Calculated properties

Crystal	Symmetry	Functional	Result	experiment
trigonal V₂AsTe₃I	P3m1	r2SCAN+D4	theoretical least direct gap 0.66 eV	-
orthorhombic NaSnOF₃	Pnma	HSE06	theoretical least direct gap 4.95 eV; density 4.19 g/cm³	-
hexagonal strontium hexaluminate	P6₃/mmc	r2SCAN	theoretical least direct gap 5.56 eV	band gap 7.6 eV (magnetoplumbite, approximate)
orthorhombic RaBaWO₅	Pnma	HSE06	theoretical least direct gap 4.29 eV	-
Mo3O8(NO3)2	Imm2	HSE06	theoretical least direct gap 3.54 eV; theoretical band gap with spin-orbit coupling 3.13 eV	-
hexagonal sodium telluride	P6₃/mmc	HSE06+D3	theoretical least direct gap 2.56 eV; theoretical band gap with spin-orbit coupling 2.29 eV; density 3.23 g/cm³; energy above competing phases 154 meV/atom	Na2Te (Fm-3m): density 2.9 g/cm³
orthorhombic SrAg₂GeS₄	I222	HSE06	theoretical least direct gap 1.65 eV	-
tetragonal Li₂SiN₂	I4̄2d	HSE06	theoretical least direct gap 5.32 eV	-